formula  functional  remark  result
P63/mmc gallium selenide (0001)/I41/amd hafnium silicate (101) interface  r²SCAN+rVV10 with HSE06 band edges  -  ΔEv (film relative to the substrate) 1.36 eV; ΔEc (film relative to the substrate) -4.14 eV
P63/mmc Mo2GaC(0001) contact on R-3m thorium(IV) nitride (0001)  r²SCAN+rVV10 with HSE06 band edges  this method failed a lab check: a barrier's change between two metals on one substrate  electron Schottky barrier 0.47 eV; hole Schottky barrier 1.76 eV
Ge0.40625Si0.59375/Ge0.25Si0.75 heterojunction on Si(001)  HSE06 with spin–orbit coupling  -  ΔEc (second layer relative to the first layer) -0.060 eV; ΔEv (first layer relative to the second layer) 0.164 eV; calculated band gap Eg of the first layer 0.831 eV; calculated band gap Eg of the second layer 0.935 eV
crystalline W3Ti on a-HfO2, interfacial oxygen 4.5 nm⁻²  r²SCAN  a learned potential made the glass; this method failed its lab check  effective work function of the metal on the dielectric 4.002 eV
Pnma germanium monosulfide (001)/Fd-3m magnesium scandium sulfide (110) interface  r²SCAN+rVV10 with HSE06 band edges  -  ΔEv (film relative to the substrate) 1.48 eV; ΔEc (film relative to the substrate) 0.56 eV
PtSTe on InSe  r²SCAN+rVV10  -  interlayer binding energy 13.03 meV Å⁻²; d_int 3.697 Å; interface dipole -0.059 eV
erbium dihydride/AlGaAs2(001)  r²SCAN with HSE06 band edges  this method failed its lab check; 4f levels left out  electron Schottky barrier 0.56 eV; hole Schottky barrier 1.18 eV
R-3m thallium antimony telluride (10-11) covered by P63/mmc CaIn2P2(10-10)  r²SCAN+rVV10  -  ideal work of separation 0.46 J/m^2; minimum distance across the interface d_min 2.84 Å; interface dipole -0.82 eV
silver(111) on a scandium nitride (001) substrate  r²SCAN+rVV10  this method failed its lab check  ideal work of separation 1.03 J/m^2; work of adhesion (capped at twice the metal surface energy) 1.03 J/m^2; Young's contact angle 100 degrees
zinc(0001)/1L-TiS3  r²SCAN+rVV10 with HSE06 band edges  this method failed a lab check: a barrier's change between two contacts, against spectra  electron Schottky barrier 0.217 eV; hole Schottky barrier 0.898 eV
bilayer with platinum disulfide on top of molybdenum disulfide  HSE06 with r²SCAN's spin-orbit shift  -  calculated band gap Eg of the bottom layer 2.074 eV; calculated band gap Eg of the top layer 2.621 eV
P-3m1 barium magnesium niobate (0001) covered by P6/mmm BaAg5(0001)  r²SCAN+rVV10  this method failed a lab check: work of separation  ideal work of separation 1.34 J/m^2
Fm-3m copper(111) covered by Pmmn TaNi3(100)  r²SCAN+rVV10  -  ideal work of separation 4.35 J/m^2; minimum distance across the interface d_min 2.50 Å; ΔΦ (film relative to the substrate) 0.02 eV
P4/mmm TiAl(001) on Pna21 BiInO3(100)  r²SCAN+rVV10  -  minimum distance across the interface d_min 1.86 Å; interface dipole -0.31 eV
a-Si0.7Y0.3O1.13N0.48/gallium nitride insulator-semiconductor interface  r²SCAN with hybrid band edges  a learned potential made the glass; this method failed a lab check: barrier for electrons  conduction band discontinuity (insulator relative to the semiconductor) 2.838 eV
Fm-3m CsF(100) on F-43m InAs(100)  r²SCAN+rVV10  -  ideal work of separation 0.52 J/m^2; minimum distance across the interface d_min 2.25 Å; interface dipole -2.06 eV